[PBEsol+D3] In4GaB3Al2Sb10 (C2) (remark: doubtful: it includes the strain energy of another functional's geometry): energy of mixing from In2Ga2AlSb5 and In2B2AlSb5 in the C2221 structure = -16.33 meV/atom